DFT results

compound & case & method & lowest Hirshfeld spin population on one diethylamido ligand & highest Hirshfeld spin population on one diethylamido ligand \\
\hline
gaseous WO2(NEt2)2⁻ & doublet, anion of: bis(diethylamido)dioxotungsten & ωB97X-D3(BJ) & 0.09 & 0.11 \\